Al3 Co2 Hf3 Rh1 in P-62m | DFT-PBEsol | calculated electronic band gap 0.00 eV
Fe2 Ni1 W1(100) in I-4m2, 5.4 Å film | HSEsol | density of electronic states g(E) within roughly 0.2 eV on either side of the Fermi level 0.394 states/eV per atom | spin polarization near the Fermi level -24.33 % | max. atomic spin moment ms 3.311 Bohr magnetons
Nb3 S4 in P63/m | BEEF-vdW | density of electronic states g(E) within roughly 0.4 eV on either side of the Fermi level 0.458 states/eV per atom
Cd3MgS3Se in Pmm2 | DFT-HSE06 | lattice parameter a 4.173 Å | b 4.173 Å | c 11.75 Å | ρ_calc 4.356 g/cm3 | average nearest-neighbor distance ⟨dNN⟩ 2.531 Å | mean bond length at the Mg site for 4-fold coordination 2.464 Å